| Formula | Space group | Case | Theory | Remark | Result |
|---|---|---|---|---|---|
| Ta((CH3)3CNH)(NH3) adsorbed on N-terminated ε-TaN(10-11) | - | - | rev-vdW-DF2 | this method missed its lab check | formation energy taking Ta(s), CH4(g), NH3(g) and H2(g) as the reference states 0.40 eV |
| SrAg | Pnma, orthorhombic | r²SCAN geometry, b < c < a setting | r2SCAN + Boltzmann transport with a constant mean free path | this method missed its lab check; the bands' parts of the mean Hall coefficient nearly cancel, so unequal scattering could change even its sign | ordinary low-field Hall coefficient RH for B ∥ a at 295 K (negative for electrons) 4.22 ×10⁻¹⁰ m³/C; ordinary Hall effect (OHE) coefficient in a weak b-axis magnetic field at 295 K (negative for electrons) -1.97 ×10⁻¹⁰ m³/C; initial slope dρ_H/dB of the ordinary Hall resistivity at 295 K for B ∥ c (negative if electron-like) -0.016 ×10⁻¹⁰ m³/C; direction-averaged ordinary low-field Hall coefficient RH at 295 K (negative for electrons) 0.745 ×10⁻¹⁰ m³/C |
| reaction HI* → H* + I* on Al-terminated θ-CuAl2(001) precovered with 13.7 O per nm² | - | slab cell with a surface area of 1.46 nm² | harmonic transition-state theory on rev-vdW-DF2 | this method missed its lab check on clean surfaces' barriers; the surface itself rearranges; the layer rearranges into a lower form than its reference; the layer has a lower arrangement that the search missed; the barrier may be far too high, as the path may not begin at the reactant's lowest pose; the saddle has no imaginary mode on a rigid slab; counts from the reactant's rearranged layer; the top may be too high, as its layer is in a higher form than the reactant's; may include a further rebuilding of the surface; the saddle is mainly another motion than the bond's breaking | log₁₀(k_−1/s⁻¹), reverse step, per site with θ = 1 for each reacting adsorbate, T = 300 °C -17.2 |
| gas-phase dissociation BEtCl⁺ → BEt + Cl⁺ | - | - | ωB97M-V//ωB97X-D3(BJ) | not checked against measurements | reaction energy for dissociation at 0 K 10.60 eV |
| amorphous In-Ga-Zn-O (In:Ga:Zn = 2:1:3) | - | O atom (bonded to 3 In and 1 Zn; 3.34 Å from the defect) at interstitial H (charge -1; as a hydroxyl; nearest metals In at 2.5 Å, Zn at 2.7 Å, In at 2.8 Å, In at 2.8 Å and In at 3.1 Å) | LAK on r2SCAN geometries | such values missed their lab check; a learned potential made the glass; it may ionize in a larger cell; metals trap two of the electrons, and in HSE06 such forms are almost never as stable as charge +1; includes a lasting rearrangement of the glass | ¹⁷O C_Q -3.78 MHz |
| zinc blende Al0.67Sc0.33N with Lu on 4.17% of the cation sites | - | stress-free, one quasi-random Al30Sc16Lu2N48 cell | r2SCAN+rVV10 | - | effective coordination number of N 3.8; mean bond length of nitrogen atoms 1.960 angstrom |
| Sr-doped polar orthorhombic HfO2 (Pca2₁) with Sr on 6.25% of cation sites and charge-compensating vacancies on 3.12% of O sites | - | biaxially strained (-2%) (111) film, one Hf30Sr2O62 special quasi-random supercell, monodomain state, direction 1 the long axis and direction 3 the polar axis, with P measured from fluorite | DFT (PBEsol) | not checked against measurements | elastic modulus C11 377 GPa; elastic modulus C22 363 GPa; elastic modulus C33 363 GPa; elastic modulus C23 127 GPa; elastic modulus C13 132 GPa; elastic modulus C12 158 GPa |
| amorphous Si3N4 with surface densities of 4.3 NH2 and 4.3 NH per nm² | - | reaction Ru(dmbd)(CO)3 → RuC9H10O3(NH2)* (in which the surface's Si-N bond parts, with what it took from the surface in brackets; Ru(dmbd)(CO)3 = tricarbonyl(2,3-dimethylbutadiene)ruthenium) at a full inhibitor layer of acetic acid (bound by AcOH + NH2* → C2H3O2* + NH3; 4.3 per nm²), in-plane cell area 1.16 nm² | rev-vdW-DF2//r2SCAN+rVV10 | not checked against measurements; its edge-sharing tetrahedra may be unusually reactive; one patch of a glass that a learned potential made; the slab has a lower form | ETS relative to the separated reactants 1.08 eV; barrier height measured from the adsorbed state 1.69 eV; inhibitor-induced shift in transition-state energy (inhibited minus uninhibited surface, each at its best site) 0.08 eV; ΔE, separated reactants → adsorbed products -0.35 eV |
| Ru (0001), bare | - | reaction Ta(NtBu)(NMe2)3 → Ta(NtBu)(NMe2)2* + NMe2* (Ta(NtBu)(NMe2)3 = (tert-butylimido)tris(dimethylamido)tantalum), 1.01 nm² surface unit cell, gas-phase pressure of 10 Pa | transition-state theory on r2SCAN+rVV10 | this method missed its lab check on sticking probabilities; crowded by its periodic images | log10 of the pre-exponential factor for the reaction from the adsorbed state in s⁻¹ at 250 °C 13.1; log10[k(250 °C)/s⁻¹] for the adsorbed precursor state reacting 9.6 |
| reaction MoH2Cp2* → MoHCp2* + H* on Mo(110) precovered with 1.1 (Cp) per nm² | - | slab cell with a surface area of 1.75 nm² | RPBE//rev-vdW-DF2 | it may split as it lands; the barrier may be far too high, as the path may not begin at the reactant's lowest pose; only an estimate, as no saddle converged | barrier height from the adsorbed reactant to the transition state 0.20 eV |
| extra Cu atom in porous organosilicate glass (SiCOH) with two methyl groups to three Si | - | in charge state -1, EF = (E_VBM + E_CBM)/2, averaged over the most favourable site per cell | HSE06 on r2SCAN geometries | not checked against measurements; the glass is a bond-switching model | solution energy (atomic Cu reference) 1.27 eV |
| amorphous In-Ga-Zn-O (In:Ga:Zn = 2:3:1) | - | O atom (bonded to 3 In at 2.08 to 2.14 Å), quenched, defect-free, sample ID 1 | HSE06 on r2SCAN geometries | such values missed their lab check; a learned potential made the glass | ¹⁷O C_Q 3.42 MHz |
| chlorine-terminated Ge(111) surface | - | reaction SiH4(g) + Cl* → SiH3* + HCl(g) (exchange with a surface group; the two bonds swap partners) at a surface Ge atom, in-plane supercell area 1.25 nm² | r2SCAN+rVV10 | - | zero-point correction to Ea from the adsorbed state -0.03 eV; ZPE correction to the transition state energy, referenced to the separated reactants -0.01 eV; zero-point energy correction to the adsorption energy before reaction 0.02 eV; difference in zero-point energy between the separated products and the separated reactants (products minus reactants) -0.01 eV |
| GaP | - | phosphorus–gallium divacancy, charge +1, spin 1/2, about Cs symmetry, nucleus: P with 3 Ga at 2.35 Å, with the most spin | r2SCAN on HSE06 geometries | - | local spin population from Voronoi analysis 0.541 electrons |
| c-CH2CH2CH2CHCH adsorbed on the Si-terminated h-MoSi2(10-11) surface | - | - | rev-vdW-DF2 | - | ΔE_ZPE upon adsorption 0.05 eV; net Bader charge of the adsorbate -1.13 e; adsorbate-induced work function change, one adsorbate per 1.07 nm² -0.64 eV; highest unscaled harmonic adsorbate frequency ω_max 2994 cm-1 |
| interstitial O in a stack of amorphous SiO2 between Ru(0001) electrodes with 1.1 more O per nm² | - | 5.8 Å from the electrode surface plane at interface 1, inside amorphous SiO2, 10.5×10¹³ cm⁻² | DFT (r2SCAN) | one site in one model; only one void was searched; not checked against measurements | E_form (EF = electrode Fermi level, μ referenced to molecular O2) 0.66 eV |